Crystal; Symmetry; System; Functional; Remark; Result
Ir; Fm-3m; free-standing 1.78 nm thick (111) film, 8 atomic layers, with 7.8 O atoms/nm² adsorbed in an ordered layer on the top face; RPBE on rescaled r2SCAN geometries; -; DOS(EF) normalised by the number of atoms in the conductor 1.13 states/(eV atom)
nickel disilicide; Fm-3m; randomly distributed substitutional P on Si sites, Si-site fraction 18%, overall site fraction 12.1/100; LDA on PBEsol geometries; -; density of states at the Fermi level 0.33 states/(eV atom)
cobalt monosilicide; P213; nitrogen atoms inserted at random interstitial positions, c = 6.2/100 per lattice site; r2SCAN on PBEsol geometries; run without spin, though such a defect may be magnetic; density of states at the Fermi level 0.31 states/(eV atom)
tungsten disilicide; I4/mmm; random vacancies on the W sublattice, W-site fraction 10%, overall site fraction 3.2/100; LDA on PBEsol geometries; -; density of states at the Fermi level 0.10 states/(eV atom)
ruthenium; P63/mmc; freestanding 0.7 nm thick membrane with (10-10) surface orientation, made, 6-atomic-layer slab, Ru-terminated on both sides with an unrelaxed first interlayer spacing of 0.78 Å; RPBE on rescaled r2SCAN geometries; functionals differ widely on its moments; density of states at the Fermi level 1.66 states/(eV atom)
RuAl; Pm-3m; free-standing 1.84 nm diameter [100] nanowire, 60 atoms per repeat, as Al30Ru30; r2SCAN; "magnetic here, unlike the bulk, perhaps spuriously; functionals differ widely on its moments"; density of states at the Fermi level 0.673 states/(eV atom)
PdAl as a non-crystalline solid; -; prepared by the melt-quenching technique; r2SCAN on PBEsol geometries; a learned potential made the glass; "N(EF) 0.28 states/(eV atom); energy above the P213 crystal 0.214 eV/atom"
TiN; Fm-3m; free-standing 0.96 nm diameter [100] nanowire, 32 atoms per repeat, as Ti16N16; PBEsol on rescaled r2SCAN geometries; its moments gain little, and may vanish with more k-points; density of states at the Fermi level 0.672 states/(eV atom)
TaP; I41md; free-standing 0.43 nm thick (112) film, 4 atomic layers, unlike faces with the top one Ta-terminated; r2SCAN; -; N(EF) (with broadening, EF within the gap) 0.0405 states/(eV atom)
niobium arsenide; I41md; freestanding 1.18 nm thick membrane with (001) surface orientation, made, asymmetric slab of 8 atomic layers, ordered Cl adlayer (8.3 atoms/nm²) on the Nb-terminated top surface; r2SCAN; -; DOS(EF) normalised by the number of atoms in the conductor 0.420 states/(eV atom)
copper; Fm-3m; freestanding 1.24 nm thick membrane with (111) surface orientation, made, 6 atomic layers thick, top surface covered by an ordered oxygen overlayer at 9 atoms nm⁻²; PBEsol on rescaled r2SCAN geometries; functionals differ widely on its moments; DOS(EF) normalised by the number of atoms in the conductor 0.361 states/(eV atom)
rhodium aluminide; Pm-3m; suspended 0.49 nm diameter [110]-oriented nanowire, modeled as a periodic Al3Rh3 cell of 6 atoms; r2SCAN; -; N(EF) (with broadening, EF within the gap) 0.0420 states/(eV atom)